Calculated properties

## the third transition state in the aqueous cleavage of the Si-H bond of SiH(SiH3)(OH)-H (a cluster model of silicon) by OH⁻, 3 further explicit waters, etchant at 1 mol/L, associative path; at this point: H transfer
B3LYP-D4/C-PCM results
distance between the central Si and the leaving H: 3.374 angstrom
imaginary frequency magnitude: 1203 1/cm

## IrSi in Pnma, diffusion of interstitial F, at rest F takes a site of Si and pushes that atom out, in the slowest direction, along [001]
r2SCAN + harmonic transition-state theory results
remark: not checked against measurements; the barrier along one axis is at rougher settings; one hop wasn't confirmed by a DFT saddle, so a barrier may be higher; most of the impurity would be trapped at vacancies, so a measured diffusivity would be lower
common logarithm of the diffusion constant in m² s⁻¹ at 100 °C: -24.3
common logarithm of the diffusion constant in m² s⁻¹ at 400 °C: -16.2
common logarithm of the diffusion constant in m² s⁻¹ at 800 °C: -12.5
effective activation energy of diffusivity, −kB d(ln D)/d(1/T), at 400 °C: 1.35 eV
log10 of the diffusion pre-exponential factor D0 (m²/s) at 400 °C: -6.1

## an extra H atom in amorphous TaC, in one cell, at the most stable site, with nearby atoms Ta 1.97, Ta 2.02, Ta 2.03 Å away, without zero-point energy
RPBE on rescaled r2SCAN geometries results
remark: not checked against measurements; a learned potential made the glass
solution energy per atom at the most stable site relative to H2 gas: -0.18 eV

## a-InGaO (In:Ga = 1:5), In atom (with a share of the trapped electrons; neighbours O at 2.16, 2.16, 2.22 and 2.35 Å; nearest metal Ga at 2.66 Å; 5.17 Å from the defect) at interstitial H (charge -1; as a hydroxyl; nearest metals Ga at 2.5 Å, In at 2.7 Å, Ga at 2.7 Å, Ga at 2.9 Å and Ga at 2.9 Å)
r2SCAN results
remark: not checked against measurements; a learned potential made the glass; metals trap two of the electrons, and in HSE06 such forms are almost never as stable as charge +1; without the cell's charged background, about 0.2 eV higher per unit of positive charge; with the core hole its sign may differ
initial-state In 1s core-level binding energy shift relative to the In average in the defect-free film: 0.24 eV
defect-induced initial-state shift in the In 1s binding energy of the same atom: -0.17 eV

## gaseous CFCl3, name: trichlorofluoromethane
binary-encounter-Bethe (BEB) theory on G0W0 levels//ωB97X-D3(BJ) results
remark: this method missed its lab check
σ_max (total electron-impact ionization): 12.3 Å²

## elementary step SiH2I2* + * → SiH2I* + I* on Mo5Si3(110) with Si termination
RPBE//rev-vdW-DF2 results
remark: not checked against measurements
energy change of the surface reaction, each species adsorbed on its own: -1.18 eV

## unmodified molybdenum (110), ordered monolayer of the phosphonic acid C6H2F5O3P (R-PO(OH)2 → RPO3H* + ½ H2, R = pentafluorophenyl)
rev-vdW-DF2 results
remark: this kind of calculation missed its lab check
grafting density giving the lowest per-molecule energy (of 2.86, 3.58 and 4.09): 4.09 molecules/nm²

## the reaction Si3H8* → SiH3SiH2* + SiH3* on Si-terminated Mo3Si(110) precovered with 14.8 F per nm², 1.35 nm² cell
harmonic transition-state theory on r2SCAN+rVV10//rev-vdW-DF2 results
remark: the same calculation in rev-vdW-DF2 missed its lab check on clean surfaces' barriers; the surface itself rearranges; the layer rearranges into a lower form than its reference; it may split as it lands; the layer has a lower arrangement that the search missed; counts from the reactant's rearranged layer; the top may be too high, as its layer is in a higher form than the reactant's; may include a further rebuilding of the surface; the barrier may be too low, as DFT didn't follow the whole path; an earlier saddle may be higher
200 °C forward rate constant, log10(k/s⁻¹): -21.5
300 °C forward rate constant, log10(k/s⁻¹): -15.9
400 °C forward rate constant, log10(k/s⁻¹): -12.0

## interstitial C near the interface of Al2O3 on 4H-SiC(0001), 4.0 Å into the amorphous Al2O3 from interface 2, the C face, (000-1), of 4H-SiC against Al2O3, bonded to 1 Al + 2 O at charge +2, bonded to 5 Al at charge -4
HSE06 results
remark: one site in one model; shallow levels aren't counted; includes a wider rearrangement of the stack; the defect moves or rebonds away from this site; its depth differs with its charge
trap charge state in equilibrium with EF at Ev of 4H-SiC: 2 e
stable charge q for a Fermi energy at the 4H-SiC conduction-band edge: -4 e

## NiSi2 in Fm-3m, diffusion of interstitial Cr
PBEsol on r2SCAN geometries results
remark: not checked against measurements
barrier to long-range 3D migration: 4.84 eV
dissolution energy of Cr at the rate-limiting saddle point (reference: bulk chromium): 4.63 eV

## monoclinic HfO2(001) after fluorination, with 7.6 F atoms/nm² in bridge sites, surface Hf atom (bonded to 4 O and 2 F, and to F of the adsorbate; 1.1 Å below the adsorbate-free surface's top heavy atom) beside intact adsorbed hexafluoroacetylacetone (enol), coverage 0.95 per nm²
PBEsol ΔSCF on r2SCAN+rVV10 geometries results
remark: its lab check passed, but had no case like this; one of several forms of this termination; the surface is metastable, as it has a lower form; its calibration, in a metal, may not carry over; at best metastable, as a reacted form is lower; less sure for a transition metal in a compound
EB(Hf 4f7/2) (adsorbate-free surface E_vac = 0, calibrated to one experimental line): 22.85 eV

## WC in P-6m2, free-standing 0.71 nm thick (0001) film, 5 atomic layers, both faces W-terminated, with 6.8 O atoms/nm² adsorbed in an ordered layer on the top face, 300 K, current along [1-100]
PBEsol on rescaled r2SCAN geometries results
remark: not checked against measurements
width-normalised ballistic conductance for a chemical potential shift of -0.2 eV: 5.09 G₀/nm
width-normalised ballistic conductance for a chemical potential shift of -0.1 eV: 4.79 G₀/nm
width-normalised ballistic conductance for a chemical potential shift of +0.1 eV: 4.57 G₀/nm
width-normalised ballistic conductance for a chemical potential shift of +0.2 eV: 4.46 G₀/nm

## polar orthorhombic (Pca21) Hf0.5Zr0.5O2 with Sr on 6.25% of the cation sites and compensating vacancies on 3.12% of the O sites, (001) film at +2% biaxial strain, one quasi-random Hf15Zr15Sr2O62 cell, uniform polarization reversal with oxygen crossing the cation planes, through Pbcm
r2SCAN results
remark: the same calculation in r2SCAN+rVV10 missed its lab check; real films switch at far lower fields
intrinsic coercive field from the maximum slope of the switching path, forward: 17.5 MV/cm
intrinsic coercive field from the maximum slope of the switching path, backward: 17.7 MV/cm

## ZrO2:Al (monoclinic P21/c, 6.25 cat.% Al, compensating V_O at 1.56% of O sites, dopants sequentially filling adjacent cation planes ⊥ polar-phase c axis), stress-free, Zr30Al2O63 cell
HSE06 on r2SCAN+rVV10 geometries results
remark: not checked against measurements
theoretical energy gap (counting any defect levels): 5.2 eV

## AlAs in F-43m, PKA on the Al sublattice, bonded to 4 As, 144-atom cell at 0 K, kicked about 3° off [100], 53° from pointing at a bonded neighbour, on a line that passes 1.8 Å from the As atom 4.3 Å ahead
r2SCAN molecular dynamics results
remark: not checked against measurements; from the kinematics of one head-on collision with a free atom
E_min of Xe ions to transfer Ed (any surviving defect): 41.9 eV
minimum electron kinetic energy to reach the recoil threshold for any residual lattice damage: 237 keV

## unmodified platinum (111), ordered monolayer of the thiol C6H5F9S (R-SH → RS* + ½ H2, R = 1H,1H,2H,2H-perfluorohexyl), 3 molecules per nm², 1 per cell
r2SCAN+rVV10 on rev-vdW-DF2 geometries results
remark: this kind of calculation missed its lab check; such changes were mostly too negative
work function shift ΔΦ on coating: -0.89 eV

## a-InGaZnO (In:Ga:Zn = 3:2:1), In atom (bonded to 7 O at 2.10 to 2.62 Å), defect-free, quenched sample 4
LAK on r2SCAN geometries results
remark: such values missed their lab check, which had only other elements; a learned potential made the glass
quadrupole coupling constant C_Q of ¹¹⁵In: -317 MHz

## lone Sb adatom at a square-microfaceted A step on Os(0001)
transition-state theory on PBEsol with r2SCAN+rVV10's prefactor results
remark: the same calculation in r2SCAN+rVV10 missed its lab check on barriers
Γ_edge per path for hops along the step foot at 25 °C: 2.8 s⁻¹
Γ_edge per path for hops along the step foot at 100 °C: 740 s⁻¹
Γ_edge per path for hops along the step foot at 250 °C: 430000 s⁻¹
Γ_edge per path for hops along the step foot at 400 °C: 1.5e+07 s⁻¹

## C in Fd-3m, Mg_C-Be_C, charge 0, spin 1, about C3v symmetry, nucleus: C with 4 C at 1.53 to 1.55 Å, 2.38 Å from the atom with the most spin, mean of 3 alike
DD-PBE0 on HSE06 geometries results
isotropic ¹³C hyperfine coupling constant: 11.0 MHz
b(¹³C) (where A∥ = a + 2b): 2.14 MHz
N↑ − N↓ in the atom's Voronoi cell: 0.030 electrons

## additional Ag atom in organosilicate glass (SiCOH) with a 25% fraction of CH2 bridging groups, charge +1, mean over cells
DD-PBE0 on r2SCAN geometries results
remark: not checked against measurements; the glass is a bond-switching model
Em for migration 10 Å away from the lowest-energy site: 0.74 eV

## antipolar ZrO2 (orthorhombic, Pbca, No. 61) with cation-site occupancies of 3.12% La and 3.12% Sc and a compensating O-site vacancy fraction of 1.56%, stress-free, one quasi-random Zr30LaScO63 cell
r2SCAN+rVV10 results
ECN of O: 3.4
mean bond length at O sites: 2.147 angstrom

## a-InGaO (In:Ga = 1:2), O atom (bonded to 2 In and 2 Ga at 1.93 to 2.21 Å), defect-free, quenched sample 8
LAK on r2SCAN geometries results
remark: such values missed their lab check; a learned potential made the glass
¹⁷O C_Q: 1.19 MHz

## OH-terminated amorphous SiO2 (4.1 OH nm⁻²), band of the bend of OH bonded to Hf and Si (one mode per cell) at the reacting site before the step O-H* + O-HfBr3* → (O)2HfBr2* + HBr (earlier: HfBr4 binds at O-H and loses Br as HBr), 1.5 nm² cell
PBEsol results
remark: such values missed their lab check in r2SCAN+rVV10; one small patch, and a learned potential made the glass
band position (harmonic approximation): 1153 1/cm

## vapor-phase conversion of PtCl2(CO)2 to Pt(CH3N(CH3)NH)Cl(CO)2 by protonolysis with (CH3)2NNH2 (byproduct HCl)
ωB97M-V//ωB97X-D3(BJ) results
Eckart tunnelling factor κ at 100 °C for the highest TS: 1
Eckart tunnelling factor κ at 200 °C for the highest TS: 1
Eckart tunnelling factor κ at 300 °C for the highest TS: 1
Eckart tunnelling factor κ at 400 °C for the highest TS: 1

## AlN, Zr_Al-C_N, charge 0, atom: Zr with 1 C at 2.04 Å and 4 N at 2.07 to 2.92 Å, part of the defect
r2SCAN ΔSCF results
remark: such values missed their lab check, which had only other elements
Zr 3d core-level binding energy shift relative to substitutional Zr on the Al site in charge state +1: -1.44 eV
initial-state component of the Zr 3d XPS chemical shift, referenced to zirconium substituting for aluminum in the +1 charge state: -1.30 eV
core-hole screening contribution to the Zr 3d binding-energy shift with respect to substitutional Zr_Al with charge +1: -0.14 eV

## zinc-blende ZnS in F-43m, Sn on Zn's site
HSE06 results
ZPL energy for electron capture by the +2 charge state: 1.77 eV
structural relaxation energy after a defect of charge +2 captures an electron: 0.67 eV
average phonon energy for electron capture in charge state +2: 40 meV
HR factor S, lower limit (e⁻ capture, charge state +2): 16.7
classical barrier for electron capture by multiphonon emission at a center of charge +2: 0.44 eV
luminescence peak if a centre of charge +2 captures an electron radiatively: 1.09 eV

## HO2⁻-mediated scission of Ti-N in TiF3-NHTi(OH)3 (oxidised-surface cluster model of Ti nitride) in water, without breaking the O-O bond of HO2⁻, 3 further explicit waters, etchant at 1 mol/L, a path on which the metal first binds the new group
ωB97M-V/C-PCM//B3LYP-D4 results
remark: this method missed its lab check; the metal has fewer neighbors than in many solids, so may react far more easily than its film; the metal may hold too few waters; ωB97M-V's barriers on metals are below measured ones; forms with a further bridge, which can be much lower, were left out
overall free-energy barrier ΔG‡ (25 °C, largest climb from the reactants or any earlier minimum): 37.0 kJ mol⁻¹
log10 k (Eyring, per bond, k in s⁻¹, 25 °C, 1 M etchant): 6.3

## diamond cubic Si in Fd-3m, Al on Si's site next to Au on Si's site, charge 0, spin 1, about C3v symmetry, nucleus: Au with 3 Si at 2.42 Å and 1 Al at 2.56 Å, part of the defect and with the most spin
HSE06 results
remark: transition-metal guests' couplings missed their lab check; the ground state is unsure; the orbital term is left out, and may be large
isotropic hyperfine parameter a for ¹⁹⁷Au: -46.4 MHz
¹⁹⁷Au hyperfine anisotropy parameter (A∥ − a_iso)/2: -10.4 MHz

## the reaction CH2N* → HCN* + H* on Al/Cu-terminated θ-CuAl2(101)
optB88-vdW//rev-vdW-DF2 results
remark: the same calculation in rev-vdW-DF2 missed its lab check
activation energy (Ea) relative to the adsorbed reactant state: 1.16 eV

## an O vacancy near the interface of amorphous Y2O3 on amorphous SiO2, 1.3 Å into the amorphous Y2O3 from interface 1, at a site bonded to 4 Y
HISS results
remark: one site in one model; not converged with the cell's size; a lower structure may be missing; the same calculation in HSE06 missed its lab check
Et − Ev (+2/+1), a-Y2O3: 4.26 eV

## Ta3N5 in non-crystalline form, one He atom, at one cell's bottleneck, in a ring of 4 Ta and 4 N atoms, centred 1.66 Å from the nearest atom of the undisturbed glass, closest contact He to N 1.94 Å
transition-state theory on r2SCAN+rVV10 results
remark: not checked against measurements; a learned potential made the glass; uncertain by an order of magnitude or more; a real film may be far more permeable
log10 permeability coefficient (mol m⁻¹ s⁻¹ Pa⁻¹) for that cell at 25 °C, dilute gas: -47.4
log10 permeability coefficient (mol m⁻¹ s⁻¹ Pa⁻¹) for that cell at 200 °C, dilute gas: -34.9
log10 permeability coefficient (mol m⁻¹ s⁻¹ Pa⁻¹) for that cell at 400 °C, dilute gas: -28.6

## thermal ALD of ZrAl3 on the Al-terminated (110) surface of D023-structured ZrAl3, ZrF4 then Al(C2H5)3, doses: 10 Pa for 2 s then 100 Pa for 10 s, with 5 s purges
a mean-field microkinetic model on r2SCAN+rVV10//rev-vdW-DF2 (worse than guessing on published processes) results
remark: this model missed its lab check; no growth of ZrAl3, with solid C favoured; that may be false, as this functional puts deposition too far uphill; not yet steady
net number of Al atoms deposited per unit area per cycle at 200 °C: 0.065 atoms/nm²
net number of Zr atoms deposited per unit area per cycle at 200 °C: 0.025 atoms/nm²